compound & space group & system & theory & remark & N(E) within ~0.4 eV of E$_{F}$ [states/eV per atom] & spin polarisation in the vicinity of the Fermi level [%] & total magnetic moment per cell [μB] & maximum spin magnetic moment on a single atom [μB] \\
\hline
TiNbCo$_{8}$Cu$_{2}$ & Cm & point defect $\mathrm{Zn_{Cu}}$ (next to 12 Co, 3 Cu and 1 Nb), 1 of 6 replaced & r2SCAN+rVV10 & doubtful & 0.958 & -43.78 & 34.93 & 1.930 \\